DFT results

Q: What does v2-sregTM give for the (100) surface of BiMgCa (I4/mmm, #139) (slab thickness = 4.5 Å)?
A: The ionization potential is 3.62 eV.

Q: What does DFT-HSE06 give for the (001) surface of Mg<sub>2</sub>GeSi<sub>2</sub>O<sub>8</sub> (C2/m, #12) (slab thickness = 22.9 Å)?
A: The ionization potential is 7.77 eV.

Q: What does DFT-PBEsol give for a (010)-oriented slab of calcium magnesium oxide (CaMgO<sub>2</sub>) (approx. thickness 9 Å, Cu instead of the outermost Mg)?
A: The ionization potential is 4.04 eV.

Q: What does vdW-DF3-opt1 give for the (010) surface of HgAg<sub>2</sub>SiS<sub>3</sub>Te (Cm, #8) (slab thickness = 7.9 Å)?
A: The ionization potential is 6.00 eV.

Q: What does TASK give for the (0001) surface of NiMgO<sub>3</sub> (R-3, #148) (slab thickness = 13.5 Å)?
A: The ionization potential is 6.67 eV.

Task: estimate the r2SCAN+D3(BJ)-ATM result for the (010) surface of strontium metasilicate (SrSiO<sub>3</sub>) (Pna2<sub>1</sub>, #33) (slab thickness = 16.9 Å).
Answer: ionization potential 5.67 eV

Q: What does DFT-HSE06 give for the (010) surface of Sc2InN3 (Pmmn) (6.8 Å film)?
A: The ionization potential is 4.37 eV.

Q: What does N12 give for the (100) surface of In4AlP4Sb (Imm2) (8.4 Å film)?
A: The ionization potential is 4.43 eV.

Task: estimate the DFT (LDA) result for the (110) surface of BeMgSe<sub>2</sub> (I-42d, #122) (slab thickness = 6.0 Å).
Answer: ionization potential 6.06 eV

Task: estimate the DFT-PBEsol result for the (10-11) surface of Ag<sub>2</sub>SrLi<sub>2</sub>P<sub>2</sub> (R-3m, #166) (slab thickness = 3.7 Å).
Answer: ionization potential 3.22 eV

Q: What does PBEsol+D3 give for the (11-20) surface of ZnHgCd<sub>3</sub>S<sub>5</sub> (R3m, #160) (slab thickness = 8.1 Å)?
A: The ionization potential is 5.77 eV.

Q: What does DFT-PBEsol give for the (100) surface of Cu2InGaSe2Te2 (C2) (8.8 Å film)?
A: The ionization potential is 4.69 eV.